crystal	space group	system	theory	remark	result
tantalum nitride (TaN)	P6̄m2, no. 187	Cl diffusing interstitially, Cl substituting for N and displacing it when at rest, top saddle along the 3D diffusion path, Cl bonded to 1 N, host N shifted off ideal lattice positions	DFT (r2SCAN)	-	q_Bader(Cl) -0.52 e; Bader atomic volume of chlorine 11.0 Å3
La- and F-doped o-HfO₂ (Pca2₁), La on 12.5% of cation sites and F on 6.25% of anion sites	-	no applied stress, one SQS realization with cell contents Hf₂₈La₄O₆₀F₄	DFT (LDA)	not checked against measurements	polycrystalline bulk modulus in the Hill approximation 218 GPa; shear modulus G (VRH) 99 GPa
tetragonal germania	-	Fe_Ge, chemical potentials referenced to the elemental phases	hybrid DFT (HSE06)	a hybrid suits this metal reservoir poorly; not checked against measurements	ΔHf (EF = E_VBM + Eg/2) 1.07 eV; stable charge state q at midgap EF -1 e; ΔEf(q = +1) with the Fermi energy at the VBM 1.48 eV; ΔEf(q = 0) with the Fermi energy at the VBM 1.70 eV; ΔEf(q = -1) with the Fermi energy at the VBM 2.96 eV
amorphous 1:2:1 indium-gallium-zinc oxide	-	O atom (bonded to 3 In and 1 Ga; 3.98 Å from the defect) at an O vacancy with one H 3.9 Å away (charge -1; as H on metal; the missing O was bonded to 2 Ga and 1 Zn; the metals nearest to the vacant site are Ga at 1.3 Å, Ga at 2.1 Å, In at 2.1 Å, Ga at 3.3 Å and Ga at 3.4 Å)	LAK on r²SCAN geometries	such values missed their lab check; a learned potential made the glass; metals trap two of the electrons, and in HSE06 such forms are almost never as stable as charge +1	electric quadrupole coupling constant C_Q of the O-17 nucleus 2.02 MHz
Ti2N	P42/mnm	dissolved Sb, rich limits set by the pure elements or spontaneous vacancies, ignoring other compounds	optB86b-vdW on r²SCAN geometries	not checked against measurements	Q_int (equilibrium, Ti-rich, from the most stable site) 1.96 eV; Q_int (equilibrium, N-rich, from the most stable site) 4.13 eV
monoclinic HfO2	P21/c	Ir on Hf's site, charge +2, spin 3/2, about C1 symmetry, nucleus: O with 1 Ir at 1.93 Å and 2 Hf at 2.13 Å, 1.93 Å from the atom with the most spin	hybrid DFT (HSE06)	the ground state is unsure	¹⁷O Fermi contact term -4.79 MHz; ¹⁷O dipolar hyperfine coupling T (A∥ = a_iso + 2T) -6.43 MHz; CQ(¹⁷O) -5.56 MHz; EFG asymmetry parameter η 0.18; N↑ − N↓ in the atom's Voronoi cell 0.132 electrons; PAW-sphere s spin population of the atom 0.002 electrons
the reaction Cu(P(CH3)3)(acac)(g) + 3 Al(CH3)3(g) → CuAl2(s) + Al(acac)(CH3)2(g) + P(CH3)3(g) + 7 CH3(g)	-	acac: acetylacetonate	CCSD(T) with measured sublimation enthalpies and rev-vdW-DF2's formation energy of the solid	-	ΔH_rxn(298 K) 9.23 eV
atomic H adsorbed on Al/Ni-terminated NiAl(110) precovered with 10.7 H per nm²	-	0.94 nm² cell	rev-vdW-DF2	this method missed its lab check on clean surfaces	reaction energy of formation from gaseous H₂ 0.04 eV; change in E_ads with respect to the pristine surface (positive = less strongly bound) 0.34 eV
the reaction cyclo[C(C(CH)(CH3))CHCHC(CH3)(O)CHCH]* → cyclo[C(C(CH)(CH3))CCHC(CH3)(O)CHCH]* + H* on Ru(10-11)	-	-	harmonic transition-state theory on optB88-vdW//rev-vdW-DF2	the same calculation in rev-vdW-DF2 missed its lab check on barriers	log10 of the rate constant of the forward reaction in s⁻¹ at 200 °C 9.7; log10 of the rate constant of the forward reaction in s⁻¹ at 300 °C 10.3; log10 of the rate constant of the forward reaction in s⁻¹ at 400 °C 10.7; log10 of the site-normalized backward rate constant in s⁻¹ at unit coverages, 300 °C 6.4
theta-aluminum oxide	-	Si_Al–Si_Al, charge -2, Cs symmetry, local vibrational mode: the only one, mainly a stretch of O-Si	DFT (r2SCAN)	its lab check passed, but had no case like this; may lie within the host's longitudinal optical band	harmonic frequency ω 1005 1/cm; harmonic vibrational frequency ω after ²⁸Si-to-³⁰Si isotopic substitution of the defect's two Si atoms 1000 1/cm; harmonic LVM frequency with one ¹⁶O located 1.63 Å from the defect Si replaced by ¹⁸O 980 1/cm
Cu2O	Pn-3m	P migration by the interstitial mechanism, path: the lowest for long-range travel, charge +1	DFT-PBEsol	a rival form or path lies close; not checked against measurements	minimum eigenvalue of ΔPij = Pij(saddle) − ⟨Pij(ground state)⟩, averaged over orientations, P being the elastic dipole tensor (positive for expansion) -9.0 eV; ΔP2 (ΔP1 ≤ ΔP2 ≤ ΔP3), principal values of the saddle-point elastic dipole minus the orientation-averaged ground-state dipole, positive = expansive -7.8 eV; largest principal value of the saddle-point elastic dipole tensor relative to the orientationally averaged ground-state dipole tensor (positive for lattice expansion) -5.0 eV
aluminum phosphide (AlP)	F4̄3m, no. 216	tensile loading in the [100] direction, uniaxial stress state	DFT (r2SCAN)	past the first instability in r2SCAN	lowest phonon frequency at 32.5% tensile strain (small-supercell wavevectors, translational modes excluded, negative if imaginary) -2.75 THz
wurtzite zinc oxide	P6₃mc, no. 186	Cu_Zn–Al_Zn, charge +1, spin 1/2, about Cs symmetry, nucleus: Zn with 4 O at 1.96 to 1.97 Å, 3.28 Å from the atom with the most spin, mean of 2 alike	DD-PBE0 on HSE06 geometries	-	⁶⁷Zn quadrupolar coupling constant CQ 2.51 MHz; N↑ − N↓ in the atom's Voronoi cell -0.001 electrons
solid W(C9H14N2)(CO)5 (C9H14N2 has SMILES C=CCN1[C-]=[N+](CC=C)CC1)	-	molecular solid, P21/c, 4 f.u. per primitive cell	rev-vdW-DF2	-	average W–C bond length 2.075 angstrom; shortest intermolecular O···H distance 2.47 angstrom; shortest intermolecular C···H distance 2.81 angstrom; shortest intermolecular O···C distance 3.11 angstrom
a shorted capacitor of wurtzite Al0.67Sc0.33N (0001) between Mo(110) electrodes	-	8 cation planes thick, ordered alloy with zigzag chains of the rarer cation, bcc Mo strained to fit the film, abrupt single-domain model, with Ta in place of the metal of the electrode's first plane at its top interface, polarized away from the top interface	RPBE on r²SCAN+rVV10 geometries	the same calculation in HSE06 missed its lab check	electron barrier height for polarization directed away from the interface 0.64 eV; Φn (P pointing toward the interface) 1.32 eV; depth of the valence-band maximum below the electrode Fermi level (P away from the interface) 2.38 eV; hole barrier Φh at the interface with positive bound polarization charge 1.71 eV
β-Si₃N₄(0001) surface with 6.0 Cl atoms and 6.0 NH groups per nm²	-	etch step (*N)2(*NH)SiCl + HF(g) + H2O(g) → (*N)2(*NH)SiF + HCl(g) + H2O(g) (HF replacing Cl, with H2O as the proton's relay), cell area 1.50 nm²	HSE06-D3(BJ)//r²SCAN+rVV10 with a ωB97M-V cluster correction	not checked against measurements	co-adsorption energy of the two reactant molecules (negative if bound) -0.60 eV; E_rxn (non-interacting products minus non-interacting reactants) -0.53 eV; adsorbed product complex energy with respect to the isolated reactants -1.15 eV; E(both gaseous products desorbed) − E(both adsorbed) 0.62 eV
wurtzite Ga₀.₆₇Sc₀.₃₃N(0001) film sandwiched between V-terminated VN(111) electrodes under short-circuit conditions	-	8 cation planes thick, ordered alloy with zigzag chains of the rarer cation, rock-salt VN strained to fit the film, single domain, at the interface that the polarization points away from	r²SCAN+rVV10	not checked against measurements; an interface reacted	areal number density of film Sc to electrode V contacts 10.6 per nm²; shortest contact distance between film Sc and electrode V atoms 2.86 angstrom; avg. contact length, film Sc to electrode V 2.92 angstrom
amorphous Ga-Zn oxide (Ga:Zn = 1:1)	-	Zn atom (with a share of the trapped electrons; neighbours O at 1.99, 2.02 and 2.02 Å; nearest metal Ga at 2.62 Å; 1.97 Å from the defect) at an O vacancy with one H 2.2 Å away (charge -1; as H on metal; the missing O was bonded to 1 Ga and 3 Zn; the metals nearest to the vacant site are Ga at 1.5 Å, Zn at 1.7 Å, Zn at 1.8 Å, Zn at 2.0 Å and Ga at 3.3 Å)	HSE06 ΔSCF on r²SCAN geometries	not checked against measurements; a learned potential made the glass; metals trap two of the electrons; without the cell's charged background, about 0.2 eV higher per unit of positive charge	EB(Zn 2p) − ⟨EB(Zn 2p, defect-free film)⟩ 0.29 eV
wurtzite GaN	P63mc	B on Ga's site next to interstitial F, charge 0, C1 but nearly Cs symmetry, local vibrational mode: the 6th highest of 7, in a phonon gap	DFT (r2SCAN)	-	squared amplitude of the normalised mass-weighted eigenvector on one N atom at a distance of 1.63 Å from the defect B 0.34; fraction of the mode's kinetic energy localized on the defect's B atom 0.17; KE(N)/KE(mode) for N at 1.62 Å from defect B (higher ratio of 2 such atoms) 0.16; fractional contribution to the mode's kinetic energy from the smaller contributor of 2 nitrogen atoms 1.62 Å from the defect's boron 0.14
single W adatom at a close-packed step of Nb(110)	-	-	transition-state theory on RPBE with PBEsol's prefactor	the same calculation in r2SCAN+rVV10 missed its lab check on barriers; the adatom is metastable, as it's lower once it enters or rearranges the surface; the slab's magnetism may be an artefact	per-path rate constant for adatom hopping on the terrace at 25 °C 30000 s⁻¹; per-path rate constant for adatom hopping on the terrace at 100 °C 1e+06 s⁻¹; per-path rate constant for adatom hopping on the terrace at 250 °C 5.9e+07 s⁻¹; per-path rate constant for adatom hopping on the terrace at 400 °C 5.6e+08 s⁻¹
Te-substituted BAs (F-43m, 1.56% Te occupancy on the As site, 5.7×10²⁰ cm⁻³)	-	periodic charge-neutral doping, pristine r2SCAN lattice constants, SOC not included	LAK on r²SCAN geometries	not checked against measurements	EF − E_CBM 0.183 eV
amorphous In-Zn oxide (In:Zn = 1:3)	-	O atom (bonded to 1 In and 2 Zn; 3.08 Å from the defect) at an O vacancy holding two H (charge 0; as two H on metals; the missing O was bonded to 4 Zn; nearest metals Zn at 1.7 Å, Zn at 2.0 Å, Zn at 2.5 Å, Zn at 3.1 Å and Zn at 3.4 Å)	HSE06 on r²SCAN geometries	such values missed their lab check; a learned potential made the glass; includes a lasting rearrangement of the glass	electric quadrupole coupling constant C_Q of the O-17 nucleus 5.72 MHz
MgO	Fm-3m	Cd on Mg's site, charge +1, spin 1/2, about D2h symmetry, nucleus: O with 6 Mg at 2.09 to 2.12 Å, 2.94 Å from the atom with the most spin, mean of 4 alike	r²SCAN on HSE06 geometries	-	CQ(¹⁷O) 0.19 MHz; N↑ − N↓ in the atom's Voronoi cell 0.013 electrons
clean Cu(111)	-	Si atom (bonded to 3 N and C) of intact adsorbed SiMe(NMe2)3, areal coverage of 1.14 per square nanometer	r²SCAN ΔSCF on r²SCAN+rVV10 geometries	its lab check passed, but had no case like this; the hole is probably overscreened in this small cell	Si 2p3/2 core-level binding energy relative to EF (calibrated against one experimental peak) 102.08 eV